1. ordered GaP₀.₂₅As₀.₅Sb₀.₂₅ (Cm, monoclinic), (010) slab, d_slab = 4.1 Å: r²SCAN electron affinity 3.72 eV
2. ordered InP₀.₄Sb₀.₆ (Imm2, orthorhombic), (100) slab, d_slab = 6.6 Å: GGA-PBEsol electron affinity 4.55 eV
3. Ga₂AlPAs₂ (Imm2, orthorhombic), (010) slab, d_slab = 8.0 Å: SCAN electron affinity 4.04 eV
4. BiSbSeTe₂ (C2/m, monoclinic), 2D slab, 1-layer slab: PBEsol+D3(BJ) electron affinity 4.33 eV
5. InAlN2, (11-20) film, about 8 Å thick (on the ordered crystal's own axes), with Sc for the outermost In: GGA-PBE electron affinity 2.23 eV
6. ordered CdS₀.₅Se₀.₅ (R-3m, rhombohedral), (11-20) slab, d_slab = 3.9 Å: GGA-PBEsol electron affinity 4.34 eV
7. SnSSe (P3m1), sheet, 2 layers: LDA electron affinity 5.67 eV
8. ordered In₀.₅Ga₀.₅S₀.₅Se₀.₅ (R3m, rhombohedral), 2D slab, 3 ML: PBE+D3 (remark: doubtful) electron affinity 5.37 eV